PBEsol run on V3Ag (space group No. 221), under 2.5 GPa finished: theoretical energy band gap = 0.0 eV